DFT results

## Sn₃TiTe₃S₅ (No. 6)
rVV10 results
remark: doubtful: the cell and its end members may not have kept one structure
energy of mixing from TiSn3S8 and TiSn3Te8 in the P2/m structure: 5.534 meV/atom

## platinum digermanide (No. 225)
PBEsol results
density of states within about 0.2 eV of the Fermi level: 0.417 states/eV per atom
mean Fermi velocity: 7.499 10⁵ m/s

## InGa6As5Sb2 (Imm2), -1% biaxial strain in the (001) plane
PBEsol results
energy relative to the unstrained cell: 1.540 meV/atom
mean in-plane stress, positive in tension: -0.992 GPa

## GaIn₄As₃Bi₂ (No. 160)
PET-MAD-S 1.6 (machine-learned potential) results
energy of formation: -0.23 eV/atom

## Ru₂Si (No. 189), at the lattice parameters of Co₂Si
PBEsol results
remark: without LO-TO splitting
top optical phonon: 662 cm-1

## In₆Si₅ (No. 167)
r2SCAN results
remark: doubtful: the gap is so narrow that the bands may be inverted
mean electron mass: 0.05 m_e

## Be₃MgSe₄ (No. 215)
LDA results
mean electron mass: 0.40 m_e

## TaHfSi (No. 129)
PBEsol results
resistivity times mean free path, ρλ (along c): 30.12 10⁻¹⁶ Ω m²

## FeCuSrB₂ (No. 119)
HSE06 results
net moment: 0.44 μB/atom

## iron distannide (No. 69)
r2SCAN results
net moment: 0.00 μB/atom

## PdMoZr₂ (No. 123)
PBEsol results
volume: 18.0 Å³/atom

## Zr2Ge (P4/nmm)
HSE06 results
elastic constant C33: 283.3 GPa
elastic constant C44: 76.30 GPa
Poisson's ratio (Hill average): 0.287

## NiMo₂Ti₃ (No. 123)
PBEsol results
lowest optical phonon at the zone centre (negative if imaginary): 78.71 cm⁻¹
resistivity from phonons at 300 K (in the basal plane): 25.35 μΩ cm
resistivity from phonons at 300 K (along c): 44.54 μΩ cm
electron-phonon coupling constant λ: 0.729
electrons' mean free path at 300 K: 2.861 nm

## D022 Ni₃Mo
r2SCAN results
remark: without LO-TO splitting
top optical phonon: 262 cm-1

## W2InSi3 (P4mm)
r2SCAN results
density of states within about 0.2 eV of the Fermi level: 0.367 states/eV per atom
Drude plasma energy (mean over directions): 2.945 eV
Drude plasma energy (in the basal plane): 3.566 eV
Drude plasma energy (along c): 0.766 eV
resistivity times mean free path, ρλ (mean over directions): 22.06 10⁻¹⁶ Ω m²
resistivity times mean free path, ρλ (in the basal plane): 15.07 10⁻¹⁶ Ω m²

## Mg3BeSe4 (P-43m)
LDA results
static permittivity: 7.6

## Sn₂Si₂CGe₃ (No. 38), [001] axis strained uniaxially by -1.5%
SCAN results
remark: doubtful: the k-mesh, or the interpolation on it, may be too coarse
density of states within about 0.2 eV of the Fermi level: 0.118 states/eV per atom

## LaAgO3 (Ama2)
HSE06 results
lowest optical phonon at the zone centre (negative if imaginary): 102.7 cm⁻¹

## MAX-phase GaMo₂C, [1-100] axis strained uniaxially by -2%
OFR2 results
density of states within about 0.2 eV of the Fermi level: 0.556 states/eV per atom

## LuScO₃ (No. 187)
PBEsol results
hole mass (harmonic mean over directions): 1.941 m_e
shear modulus (Hill average): 60.24 GPa
Young's modulus (Hill average): 157.5 GPa
elastic constant C11: 198.1 GPa
elastic constant C12: 110.1 GPa

## Li4AgBr5 (R3m)
HSE06 results
calculated band gap: 3.83 eV

## L12 CrPt3 (Pm-3m), -0.75% biaxial strain in the (001) plane
LAK results
calculated band gap: 0.00 eV

## LaPdBi2 (P4/nmm)
N12 results
volume: 26.5 Å³/atom

## Hf6Al3CN2 (C2/m)
PBEsol results
bulk modulus: 154 GPa